Simulation summary

Task: estimate the SevenNet-l3i5 (machine-learned potential) result for monoclinic aluminum niobate in No. 12 (+3% uniaxial deformation along [010]).
Answer: elastic strain energy 7.602 meV/atom and uniaxial stress (tension positive) 6.600 GPa

Task: estimate the GGA-PBEsol result for trigonal AsGa3P2 in No. 156 (biaxial ε∥ = +1.5%, (0001) plane).
Answer: elastic strain energy 4.679 meV/atom and mean in-plane normal stress in the tension-positive convention 2.601 GPa